Within LDA, Co₅Pd₂ intermetallic (space group C2/m, no. 12) (+3% biaxial strain in the (100) plane) is found to have a D(E) averaged from about 0.2 eV below to about 0.2 eV above EF of 1.120 states/eV per atom, a near-EF spin polarization of -71.14 % and a maximum local spin moment of 1.783 μB. Within r²SCAN, RuNi intermetallic (space group P4/mmm, no. 123) (+3% uniaxial strain along [100]) is found to have a D(E) averaged from about 0.2 eV below to about 0.2 eV above EF of 1.222 states/eV per atom, a mean Fermi velocity ⟨vF⟩ of 4.163 10⁵ m/s, an energy relative to the unstrained structure of 7.590 meV atom⁻¹ and a uniaxial tensile stress (negative in compression) of 6.335 GPa. Within LDA, CrTaTe₄ (chromium tantalum telluride) (space group P2/m, no. 10) (+1% uniaxial strain along [010]) is found to have a calculated band gap of 0.00 eV. Within GFN1-xTB (tight binding), AlB₃N₄ (space group Pmm2, no. 25) (at 1.5 GPa) is found to have a calculated band gap of 0.52 eV.